Computed values

cubic Ag₃Pd (Pm3̄m) | r²SCAN (remark: doubtful: it includes the strain energy of another functional's geometry) | alloy formation energy referenced to the Fm3̄m phases of silver and palladium -69.68 meV atom⁻¹